{"formula": "δ-platinum dibismuthide(010) surface", "case": "10.2 Å thick", "xc": "r2SCAN+SOC", "work function [eV]": 4.28}
{"formula": "Pd8Sn", "sg": "I4/mmm", "case": "(110) surface, 11.7 Å film", "xc": "r²SCAN", "work function [eV]": 4.91}
{"formula": "PtVSe₄", "case": "W replacing vanadium (W_V) in a sheet, 1 of 6 replaced", "xc": "GGA-PBEsol", "remark": "doubtful", "work function [eV]": 4.60}
{"formula": "AlZn₃Ca(100) surface", "sg": "I4mm", "case": "6.2 Å thick", "xc": "r²SCAN", "work function [eV]": 3.73}
{"formula": "AlPt₃Mg₂(010) surface", "sg": "Cmmm", "case": "18.5 Å thick", "xc": "GGA-PBEsol", "work function [eV]": 4.56}
{"formula": "Al₅Ni₂La(010) surface", "sg": "Immm", "case": "17.5 Å thick", "xc": "r²SCAN", "work function [eV]": 4.02}
{"formula": "CrMnRuSb", "sg": "F-43m", "case": "(110) surface, 4.3 Å film", "xc": "GGA-PBEsol", "work function [eV]": 4.24}
{"formula": "In₂PdIrBa(100) surface", "sg": "P4/nmm", "case": "4.7 Å thick", "xc": "GGA-PBEsol", "work function [eV]": 2.68}
{"formula": "InPd₂Sr(112̄0) surface", "sg": "R3̄m", "case": "11.5 Å thick", "xc": "mBEEF", "work function [eV]": 3.68}
{"formula": "Sr2PdAuIn4", "sg": "Amm2", "case": "(010) surface, 6.8 Å film", "xc": "HSE", "work function [eV]": 3.32}
{"formula": "Al₂GaB₂As₅(112̄0) surface", "sg": "R3m", "case": "5.6 Å thick", "xc": "rMS-RPBEl", "work function [eV]": 5.01}
{"formula": "ordered SrMg₀.₈Zn₀.₂(101) surface", "sg": "P4/mmm", "case": "15.9 Å thick", "xc": "HSE", "work function [eV]": 2.83}
{"formula": "Mo₂SSeTe₂", "case": "Cl replacing Se (Cl_Se) in a sheet, 1 of 6 replaced", "xc": "HSE", "remark": "doubtful", "work function [eV]": 4.18}
{"formula": "AgIr₂Mg₃(110) surface", "sg": "P4/mmm", "case": "11.2 Å thick", "xc": "MS-PBEl", "work function [eV]": 4.35}
{"formula": "SbAs₂Se₆(010) surface", "sg": "C2/c", "case": "10.4 Å thick", "xc": "GGA-PBEsol", "work function [eV]": 5.33}
{"formula": "CoGe", "sg": "Pnma", "case": "(100) surface, 13.4 Å film", "xc": "vdW-DF-cx", "remark": "doubtful", "work function [eV]": 4.67}
{"formula": "NbVO₄(110) surface", "sg": "C2/m", "case": "7.3 Å thick", "xc": "GGA-PBEsol", "work function [eV]": 4.38}
{"formula": "SnAu₂Mg(110) surface", "sg": "Fm3̄m", "case": "9.5 Å thick", "xc": "r2SCAN+SOC", "work function [eV]": 4.37}
{"formula": "Sn5BiSe6", "sg": "C2/m", "case": "(010) surface, 6.2 Å film", "xc": "HSE12", "remark": "doubtful", "work function [eV]": 4.06}
{"formula": "hexagonal hafnium diboride(101̄1) surface", "case": "14.9 Å thick", "xc": "HSE03", "work function [eV]": 4.30, "expt.": "HfB2 (P6/mmm): work function 3.85 eV"}
{"formula": "Al₂CuCo₃(110) surface", "sg": "P4mm", "case": "3.9 Å thick", "xc": "HISS", "work function [eV]": 4.32}
{"formula": "Fe2Co2Al7", "sg": "C2/m", "case": "(010) surface, 7.4 Å film", "xc": "GGA-PBEsol", "work function [eV]": 4.10}
{"formula": "Sn₂InSe₄(110) surface", "sg": "I4̄2d", "case": "10.4 Å thick", "xc": "r²SCAN", "work function [eV]": 5.08}
{"formula": "ZnPtSr(101̄0) surface", "sg": "P6̄2m", "case": "18.8 Å thick", "xc": "TASK", "work function [eV]": 1.32}